DFT results

wurtzite AlN with 16.7% Lu on the cation sublattice ((0001) film, equibiaxial strain +2%, one SQS realization (Al₄₀Lu₈N₄₈), single polarization domain) was studied in GGA-PBEsol (remark: not checked against measurements), where its elastic tensor component C11 equals 291 GPa, its elastic tensor component C12 equals 119 GPa, its elastic tensor component C13 equals 116 GPa, its elastic tensor component C33 equals 223 GPa and its elastic tensor component C44 equals 106 GPa.
polar Pca2₁ orthorhombic ZrO₂ ((001) film, +1% biaxial strain, single domain, axis 1 = long axis, axis 3 ∥ P (fluorite reference)) was studied in r²SCAN+rVV10 (remark: not checked against measurements), where its elastic tensor component C11 equals 327 GPa, its elastic tensor component C22 equals 378 GPa, its elastic tensor component C33 equals 359 GPa, its elastic tensor component C23 equals 116 GPa, its elastic tensor component C13 equals 92 GPa and its elastic tensor component C12 equals 116 GPa.
polar Pca2₁ HfO₂ containing Sr on 6.25% of cation sites together with compensating O-site vacancies on 3.12% of O sites ((111) film, +2% biaxial strain, Hf₃₀Sr₂O₆₂ SQS cell, single domain, axis 1 = long axis, axis 3 ∥ P (fluorite reference)) was studied in r²SCAN (remark: not checked against measurements; the polar phase is strongly distorted), where its elastic tensor component C11 equals 257 GPa, its elastic tensor component C22 equals 352 GPa, its elastic tensor component C33 equals 365 GPa, its elastic tensor component C23 equals 101 GPa, its elastic tensor component C13 equals 68 GPa and its elastic tensor component C12 equals 84 GPa.
polar Pca2₁ ZrO₂ containing Cd on 3.12% of cation sites together with compensating O-site vacancies on 1.56% of O sites (at zero stress, single quasirandom Zr₃₁CdO₆₃ supercell without domain walls, tensor axes: 1 long axis, 3 along P (P = 0 in fluorite)) was studied in GGA-PBEsol (remark: not checked against measurements), where its elastic tensor component C11 equals 350 GPa, its elastic tensor component C22 equals 358 GPa, its elastic tensor component C33 equals 356 GPa, its elastic tensor component C23 equals 124 GPa, its elastic tensor component C13 equals 114 GPa and its elastic tensor component C12 equals 142 GPa.